crystal & case & method & remark & result \\
\hline
aminated (001) facet of monoclinic HfO₂ with bridge sites occupied by NH₂ at 3.8 groups/nm² and OH at 3.8 groups/nm² & reaction N-H* + MoO2Cl2 → N-MoO2Cl* + HCl at a full inhibitor layer of aniline (bound by aniline + NH2* → C6H6N* + NH3; 3.8 per nm²), less one molecule per cell,, 1.06 nm² slab cell, gas phase at 10 Pa & transition-state theory on rev-vdW-DF2//r²SCAN+rVV10 & not checked against measurements; an unconfirmed saddle; the slab has a lower form; with estimated vibrations & Arrhenius activation energy at 400 °C, relative to the adsorbed state 0.91 eV; decadic logarithm of the rate coefficient in s⁻¹ for reaction out of the adsorbed state at 400 °C 6.4; decadic logarithm of the reverse reaction rate constant, k in s⁻¹, at 400 °C 9.1; log10 of the reaction probability at 400 °C -3.8 \\
a-SiO₂ with a surface OH coverage of 4.1 per nm² & reaction O-H* + RuCpEt(CO)2 → O-RuEt(CO)2* + CpH (RuCpEt(CO)2 = dicarbonyl(cyclopentadienyl)(ethyl)ruthenium) at a full inhibitor layer of acetic acid (bound by AcOH + OH* → C2H3O2* + H2O; 3.4 per nm²), 1.45 nm² slab cell, gas phase at 10 Pa & transition-state theory on HSE06-D3(BJ)//r²SCAN+rVV10 & not checked against measurements; one patch of a glass that a learned potential made; the slab has a lower form; with estimated vibrations & Arrhenius activation energy at 250 °C, relative to the adsorbed state 2.53 eV; decadic logarithm of the rate coefficient in s⁻¹ for reaction out of the adsorbed state at 250 °C -12.4; decadic logarithm of the reverse reaction rate constant, k in s⁻¹, at 250 °C 3.7; log10 of the reaction probability at 250 °C -24.2 \\
clean (100) surface of TiN & reaction MoO2Cl2 → MoO2Cl* + Cl* at a full inhibitor layer of hexafluoroacetylacetone (enol) (bound by Hhfac → C5HO2F6* + ½ H2; 2.8 per nm²), 1.78 nm² slab cell, gas phase at 10 Pa & transition-state theory on optB88-vdW//r²SCAN+rVV10 & not checked against measurements; from a constrained structure, not a true saddle; its electronic state is in doubt; the top may be a constrained point on the way into the layer; with estimated vibrations & Arrhenius activation energy at 400 °C, relative to the adsorbed state 1.24 eV; decadic logarithm of the rate coefficient in s⁻¹ for reaction out of the adsorbed state at 400 °C 1.2; decadic logarithm of the reverse reaction rate constant, k in s⁻¹, at 400 °C 8.6; log10 of the site-normalized forward reaction rate in s⁻¹ at 400 °C, treating the reaction as irreversible -8.7 \\
a-Al₂O₃ with a surface OH coverage of 7.2 per nm² & reaction C4H11O3Si* + H2 → Si(nBu)(OH)3 + H* at a full inhibitor layer of butyltrihydroxysilane (bound by Si(nBu)(OH)3 + OH* → SiC4H11O3* + H2O; 3.6 per nm²), 1.11 nm² slab cell, gas phase at 10 Pa & transition-state theory on rev-vdW-DF2//r²SCAN+rVV10 & r2SCAN+rVV10 missed its lab check on layers' densities and losses; one patch of a glass that a learned potential made; the slab has a lower form & Arrhenius activation energy at 250 °C, relative to the adsorbed state 2.16 eV; decadic logarithm of the rate coefficient in s⁻¹ for reaction out of the adsorbed state at 250 °C -11.9; decadic logarithm of the reverse reaction rate constant, k in s⁻¹, at 250 °C 7.8; kB T² d ln k_des/dT for the gaseous product at 250 °C 1.03 eV; log10 of the rate coefficient for desorption of the gaseous product in s⁻¹ at 250 °C 10.5; log10 of the reaction probability at 250 °C -24.8 \\